DFT results

Crystal  Symmetry  Case  Functional  Remark  E_vac − E_CBM [eV]
RbHgF2Br  P21/m  (110) surface, 11.7 Å film  DFT (LDA)  -  4.07
In₂CuSe₃Cl(010) slab  Cm, #8  8.2 Å thin film  DFT (LDA)  -  4.64
AgLaCaTe₃(010) slab  P2₁/m, #11  6.5 Å thin film  DFT (PBEsol)  -  3.85
CdYCsBr₆(112̄0) slab  P312, #149  14.3 Å thin film  hybrid DFT (HSE06)  -  3.32
BaAl₂S₄ (barium aluminum sulfide)  -  film, in (100) orientation,, roughly 8 angstroms thick, using the ordered phase's crystallographic axes, outermost sulfur atoms replaced by selenium  optB88-vdW  -  3.19
ZnCaO₂(101̄0) slab  P3₁21, #152  11.0 Å thin film  DFT (PBEsol)  -  2.53
B4PAs2Sb  R3m  (11-20) surface, 6.8 Å film  DFT (PBEsol)  -  4.84
BaH₄O₂Br₂(001) slab  C2/c, #15  7.6 Å thin film  DFT (r2SCAN)  -  1.58
HfSSe  P2₁/m, #11  2D sheet, layer number N = 1  HSE06+D3(BJ)  -  4.84
Ga₄BP₅(112̄0) slab  R3m, #160  7.4 Å thin film  rMS-RPBEl  -  4.07
CsSnFBr2  P21/m  (010) surface, 6.6 Å film  hybrid DFT (HSE06)  doubtful: the cells may differ in a second way, such as a distortion that only some of them made, so their differences needn't come from the stated change  2.13
MgBa₂P₂(100) slab  Cmc2₁, #36  8.9 Å thin film  DFT (PBEsol)  -  2.52
HgNaF₃(112̄0) slab  R3c, #161  11.7 Å thin film  MS0  -  5.01
Zr3TiS8  R-3m  sheet, 3 layers  HSE12s  -  5.54
rock salt lead polonide(110) slab  -  11.6 Å thin film  DFT (PBEsol)  -  4.39
InTl₄I₅  -  film, in (010) orientation,, ~10 Å thick  HISS  -  2.80